First-principles data

Compound; Space group; System; Method; Remark; Result
SrAgSi; P63/mmc, no. 194; -; LDA+SOC; -; electronic density of states near the Fermi level (within about 0.2 eV) 0.857 states/eV per atom
Ru2RhAl3; Cmmm, no. 65; lattice fixed to that of Ru2NiAl3; HISS; -; electronic density of states near the Fermi level (within about 0.2 eV) 0.234 states/eV per atom
Mg2ScPd2; C2/m, no. 12; uniaxial strain ε = +0.8% along [001]; HISS+SOC; doubtful: it relaxed to a cell whose proportions differ from the given one's by over 8%; "electronic density of states near the Fermi level (within about 0.2 eV) 0.322 states/eV per atom; E_strain 0.301 meV/atom; uniaxial stress (+ tensile, − compressive) 0.683 GPa"
Sn3TeS3Se2; P3m1, no. 156; -; rVV10; -; "electronic density of states near the Fermi level (within about 0.2 eV) 0.208 states/eV per atom; G_Hill 14.12 GPa; modulus of elasticity (Hill average) 37.17 GPa; single-crystal elastic constant C11 82.30 GPa; single-crystal elastic constant C12 33.25 GPa; single-crystal elastic constant C13 20.18 GPa"
ScNb2Mo; Immm, no. 71; -; AM05; -; "electronic density of states near the Fermi level (within about 0.2 eV) 1.304 states/eV per atom; average Fermi velocity 3.454 10⁵ m/s"
AgLaCuGa2; I-4m2, no. 119; -; r2SCAN; -; "electronic density of states near the Fermi level (within about 0.2 eV) 0.513 states/eV per atom; direction-averaged ω_p 5.431 eV; Drude plasma frequency for light polarized in the basal plane 4.935 eV; Drude plasma energy ħω_p along the c axis 6.307 eV; direction-averaged ρλ 12.24 10⁻¹⁶ Ω m²; basal-plane ρλ 14.57 10⁻¹⁶ Ω m²"
TaV3C2N2; P3m1, no. 156; -; r2SCAN; -; electronic density of states near the Fermi level (within about 0.2 eV) 0.710 states/eV per atom
NiAs-type titanium(II) sulfide; -; uniaxial strain ε = -1.2% along [1-100]; PBEsol; -; "electronic density of states near the Fermi level (within about 0.2 eV) 0.533 states/eV per atom; average Fermi velocity 2.774 10⁵ m/s; E_strain 0.946 meV/atom; uniaxial stress (+ tensile, − compressive) -2.081 GPa"
Sc2PtAg; P4/mmm, no. 123; -; HSE06; doubtful; "electronic density of states near the Fermi level (within about 0.2 eV) 0.516 states/eV per atom; average Fermi velocity 6.876 10⁵ m/s"
Au3BiS4; I-42m, no. 121; -; HSE06; -; electronic density of states near the Fermi level (within about 0.2 eV) 0.422 states/eV per atom
SrMgAl4; P6/mmm, no. 191; uniaxial strain ε = +2% along [11-20]; r2SCAN; -; electronic density of states near the Fermi level (within about 0.2 eV) 0.479 states/eV per atom
AuAg2Sn; P4/mmm, no. 123; -; HSE12+SOC; -; "electronic density of states near the Fermi level (within about 0.2 eV) 0.249 states/eV per atom; average Fermi velocity 13.11 10⁵ m/s"
Y4CNO2; I4/mmm, no. 139; lattice fixed to that of Sc4CNO2; PBEsol; -; electronic density of states near the Fermi level (within about 0.2 eV) 0.189 states/eV per atom
ZrZn; Pnma; -; r2SCAN; -; electronic density of states near the Fermi level (within about 0.2 eV) 0.573 states/eV per atom
MgYAu2Cd2; P-3m1; -; WC; -; electronic density of states near the Fermi level (within about 0.2 eV) 0.487 states/eV per atom
Rb2HgF6; Fm-3m; -; AM05; doubtful: a missing or small moment may come from starting with too little spin, or none; electronic density of states near the Fermi level (within about 0.2 eV) 1.051 states/eV per atom